DFT results

Tl2CdO2 [R-3m, #166] | DFT-HSE06 | theoretical band gap 1.06 eV
ZnBe5O6 [Pmn21] | DFT-r2SCAN | theoretical band gap 5.81 eV
SrAc2SeF6 [P-3m1, #164] | r2SCANh | theoretical band gap 4.72 eV
Cs2TcI6 [Fm-3m, #225] | r2SCAN+rVV10 | theoretical band gap 1.10 eV
Sr2MgP2 [P21/c] | DFT-HSE06 | theoretical band gap 2.23 eV
OsAsTe [P21212] | DFT-HSE06 | theoretical band gap 1.31 eV
CaCO3 [R32] | DFT-HSE06 | theoretical band gap 7.05 eV
Na2CO3 [C2/m, #12] | DFT-HSE06 | theoretical band gap 5.79 eV